HSE06 run on Sn4Hg2SeS2Te3 in Pm finished: average nearest-neighbor distance around S (CN = 4) = 2.801 Å, average nearest-neighbor distance around Se (CN = 4) = 2.833 Å
r2SCAN run on BeHg3TeS3 in Amm2 finished: average nearest-neighbor distance around S (CN = 4) = 2.503 Å
r2SCAN run on Cd4ZnSe2S2Te in C2 finished: average nearest-neighbor distance around S (CN = 4) = 2.523 Å, average nearest-neighbor distance around Se (CN = 4) = 2.612 Å
PBEsol run on Cd4Zn6TeS3Se6 in Pm finished: average nearest-neighbor distance around S (CN = 4) = 2.453 Å, average nearest-neighbor distance around Te (CN = 4) = 2.646 Å
HSE06 run on Ag2In2Se3S in Pc finished: average nearest-neighbor distance around S (CN = 4) = 2.525 Å, average nearest-neighbor distance around Se (CN = 4) = 2.642 Å
PBEsol run on GeCr2VSe2S4 in P1 finished: average nearest-neighbor distance around S (CN = 4) = 2.427 Å
HSE06 run on Mg6Zn2SeS5Te2 in Fmm2 finished: average nearest-neighbor distance around S (CN = 4) = 2.458 Å
HSE06 run on La2AgAs2S in C2/m finished: average nearest-neighbor distance around S (CN = 4) = 2.780 Å
r2SCAN run on Cu2ZnGa2Se4S in Cm finished: average nearest-neighbor distance around S (CN = 4) = 2.312 Å, average nearest-neighbor distance around Se (CN = 4) = 2.428 Å
r2SCAN run on Cu4Hg2Ge2Te3S5 in Pm finished: average nearest-neighbor distance around S (CN = 4) = 2.393 Å, average nearest-neighbor distance around Te (CN = 4) = 2.623 Å
PBEsol run on Cd2ZnSeSTe in Cm finished: average nearest-neighbor distance around S (CN = 4) = 2.506 Å, average nearest-neighbor distance around Se (CN = 4) = 2.605 Å
HSE06 run on Cd2Hg2ZnSe2S3 in Cm finished: average nearest-neighbor distance around S (CN = 4) = 2.518 Å, average nearest-neighbor distance around Se (CN = 4) = 2.632 Å